{"formula": "OH-terminated amorphous SiO2 (4.1 OH nm⁻²)", "case": "bis(cyclopentadienyl)dimethylhafnium adsorbed on a full inhibitor layer of trimethoxy(propyl)silane (bound by Si(nPr)(OMe)3 + H* → SiC5H13O2* + CH4O; 2.8 per nm²), cell footprint 1.45 nm², gas pressure set to 10 Pa", "xc": "transition-state theory on ωB97M-V//r²SCAN+rVV10", "remark": "not checked against measurements; one patch of a glass that a learned potential made; the slab has a lower form; with estimated vibrations", "log10 of the equilibrium fractional coverage by the intact molecule, ignoring reactions (250 °C)": -8.0}
{"formula": "amorphous Si3N4 with 4.3 NH2 and 4.3 NH per nm²", "case": "bis(ethylcyclopentadienyl)ruthenium adsorbed on a full inhibitor layer of methanesulfonic acid (bound by MeSO3H + NH2* → CH3SO3* + NH3; 3.4 per nm²), 1.16 nm² cell, gas at 10 Pa", "xc": "transition-state theory on ωB97M-V//r²SCAN+rVV10", "remark": "not checked against measurements; one patch of a glass that a learned potential made; the slab has a lower form; with estimated vibrations", "log10 of the equilibrium fractional coverage by the intact molecule, ignoring reactions (250 °C)": -6.6}
{"formula": "clean ruthenium (0001) surface", "case": "tricarbonyl(1,3-cyclohexadiene)ruthenium adsorbed on a full inhibitor layer of trimethoxy(propyl)silane (bound by Si(nPr)(OMe)3 → SiC6H15O3* + ½ H2; 1.9 per nm²), less one molecule per cell,, cell footprint 1.57 nm², gas pressure set to 10 Pa", "xc": "transition-state theory on rev-vdW-DF2//r²SCAN+rVV10", "remark": "not checked against measurements; with estimated vibrations", "log10 of the equilibrium fractional coverage by the intact molecule, ignoring reactions (250 °C)": -6.1}
{"formula": "clean tungsten (110) surface", "case": "H2O adsorbed on a full inhibitor layer of hexanethiol (bound by HexSH → C6H13S* + ½ H2; 6.1 per nm²), cell footprint 1.48 nm², gas pressure set to 10 Pa", "xc": "transition-state theory on optB88-vdW//r²SCAN+rVV10", "remark": "r2SCAN+rVV10 missed its lab check on layers' densities and losses; includes a rearrangement of the surface; the reference surface relaxed to a lower form", "log10 of the equilibrium fractional coverage by the intact molecule, ignoring reactions (250 °C)": -11.2}